Compound & Space group & System & expt. & Functional & Remark & Result \\
\hline
Cd₄Zn₂Te₃S₃ & No. 5 & - & - & r2SCAN meta-GGA & - & calculated E_gap 1.06 eV \\
Ba₃Al₂Si₂ & - & (010) slab, thickness: approx. 10 Å & - & DFT (PBE) & - & work function Φ 2.74 eV \\
CoB & No. 62 & substitutional Ni impurity at the Co site (Ni_Co), site fraction 1/16 & - & PET-OMat-S (machine-learned potential) & - & substitution energy E_sub 0.21 eV \\
Pb₃Si₃N₈ & No. 5 & - & - & PET-MAD-S 1.6 (machine-learned potential) & - & ΔHf 0.02 eV atom⁻¹ \\
VTaC2 & R-3m & (10-10) surface, 4.4 Å film & - & DFT-LDA & - & density of electronic states g(E) within roughly 0.2 eV on either side of the Fermi level 0.742 states/eV per atom \\
MgCdSSe & P3m1 & (11-20) surface, 8.4 Å film & - & DFT (PBE) & - & mean nearest-neighbour (NN) spacing 2.490 Å; distance between the top and bottom atomic planes of the slab 7.076 Å; min. internuclear distance 2.389 Å \\
Ga2TeSe & P-3m1 & sheet, 2 layers & - & PBE+D3(BJ) & - & mean nearest-neighbour (NN) spacing 2.513 Å; thickness t measured between outermost atomic centres 12.94 Å; mean spacing of neighbouring layers 7.914 Å \\
FeB4 & Pnnm & (010) surface, 7.9 Å film & - & r2SCAN meta-GGA & - & density of electronic states g(E) within roughly 0.2 eV on either side of the Fermi level 0.298 states/eV per atom; spin polarisation in the vicinity of the Fermi level -32.32 %; maximum local spin moment 1.103 Bohr magnetons \\
Sn₈Se₇S & No. 8 & - & - & rev-vdW-DF2 & - & avg. distance from S to its 3 NNs 2.685 Å; avg. distance from Se to its 3 NNs 2.817 Å \\
GeBi2Te4 & R-3m & - & a = 4.318, c = 41.259 Å (trigonal, XRD), density = 7.54 g/cm³ (hexagonal, experimental density) & rev-vdW-DF2 & - & length of lattice vector a 4.359 Å; c-axis lattice parameter 41.44 Å; calculated density 7.314 g cm⁻³; mean nearest-neighbour (NN) spacing 3.047 Å; mean spacing of neighbouring layers 13.81 Å \\
Y₂ScInN₄ & No. 166 & - & - & r2SCAN+SOC & doubtful: it includes the strain energy of another functional's geometry & ΔHf -1.47 eV atom⁻¹ \\
MoSeTe & No. 31 & 2D sheet, 1L & - & DFT-LDA & doubtful & ionization energy 5.17 eV \\
TaNb3N4 & Pmm2 & neutral Ta-on-Nb antisite (site 1 of 3), 32-atom cell, from the pure elements & - & MACE-MPA-0 (machine-learned potential) & - & E_form -0.04 eV \\
Pb₂SSe & No. 166 & - & - & DFT (PBE) & - & ΔHf -0.55 eV atom⁻¹ \\
Al₂PAs & No. 160 & substitutional Hg impurity at the Al site (Hg_Al) (next to 1 As and 3 P), biaxial ε∥ = +4.5% in (0001) ({111} in cubic indices), 1/14 substitution & - & MACE-MPA-0 (machine-learned potential) & - & substitution energy E_sub 1.29 eV \\
ScInN₂ (112̄0) & No. 156 & 3.6 Å thick layer & - & DFT (PBE) & - & ionization energy 4.50 eV \\
LiInSe2 & Pna21 & (010) surface, 4.3 Å film & bulk LiInSe2 (Pna21): band gap = 2.86 eV & r2SCAN+rVV10 & - & calculated minimum vertical band gap 2.748 eV \\
PdNi₄ (101̄1) & No. 166 & 8.9 Å thick layer & - & r2SCAN meta-GGA & - & density of electronic states g(E) within roughly 0.2 eV on either side of the Fermi level 0.862 states/eV per atom; spin polarisation in the vicinity of the Fermi level -64.51 %; maximum local spin moment 1.022 Bohr magnetons \\
In3AsP2 & Cmc21 & - & - & HSE06+D3(BJ) & - & calculated E_gap 1.20 eV \\
Cu₃Sn & No. 194 & substitutional Zn impurity at the Sn site (Zn_Sn), site fraction 1/6 & - & r2SCAN+SOC & doubtful: it includes the strain energy of another functional's geometry & substitution energy E_sub -0.17 eV \\
Na₂PdC₂ & No. 164 & neutral Na interstitial (Naᵢ), pure-element reservoirs, 30-atom supercell & - & r2SCAN+rVV10 & doubtful: it includes the strain energy of another functional's geometry & E_form -0.12 eV \\
HfZrSSe₂Te & - & 2D sheet & - & r2SCAN meta-GGA & - & mixing energy relative to isostructural Hf₂SSe₂Te and Zr₂SSe₂Te sheets -0.350 meV per atom \\
tetradymite-type Sb₂SeTe₂ & - & - & - & PET-OMAD-S+D3(BJ) (machine-learned potential) & - & ΔHf -0.18 eV atom⁻¹ \\
MnP (100) & No. 62 & 5.1 Å thick layer & - & DFT (PBE) & - & work function Φ 4.66 eV \\
Sb₃GaSe₄Te₂ & No. 8 & 2D sheet, 1L & - & DFT-LDA & - & cleavage energy Ecl 0.28 J/m² \\
LaCuOSe (100) & No. 129 & 8.0 Å thick layer & - & DFT (PBEsol) & - & EA 2.26 eV \\
HfTi₂N₃ (101̄0) & No. 164 & 10.6 Å thick layer & - & SCAN & doubtful: the average over energy may be far from the value at the Fermi level itself, and can even change the other way & density of electronic states g(E) within roughly 0.2 eV on either side of the Fermi level 0.407 states/eV per atom \\
2H-Si (101̄1) & - & 10.3-Å-thick slab passivated with hydrogen & - & WC & - & ionization energy 4.61 eV \\
Mo3Se4 & R-3m & sheet, 1 layer & - & optB88-vdW & - & density of electronic states g(E) within roughly 0.2 eV on either side of the Fermi level 0.622 states/eV per atom \\
L12 AgPt3 & Pm-3m & - & - & rev-vdW-DF2 & - & density of electronic states g(E) within roughly 0.4 eV on either side of the Fermi level 0.896 states/eV per atom; shear modulus (VRH average) 69.82 GPa; polycrystalline Young's modulus (Hill) 189.2 GPa; ΔE_mix vs. Fm3̄m Ag and Fm3̄m Pt 46.44 meV per atom; ν (Hill average) 0.355; longitudinal sound velocity vl (polycrystalline) 4.134 km s⁻¹ \\
C₄Si & No. 166 & neutral C-site vacancy (V_C) (site 4 of 4), 70-atom supercell & - & r2SCAN+rVV10 & doubtful: the moment doesn't fit the electron count, so bands are partly filled on this k-mesh & calculated maximum bandgap in the neighbourhood of the Fermi energy 0.520 eV; calculated occupied-unoccupied gap 0.000 eV \\
GaAl₂N₃ (010) & No. 44 & 18.7 Å thick layer & - & PBE+D3(BJ) & - & ionization energy 5.66 eV \\